| crystal | symmetry | functional | formation enthalpy [eV/atom] |
|---|---|---|---|
| InAl2Sb3 | Imm2 | PET-MAD-S 1.6 (machine-learned potential) | -0.25 |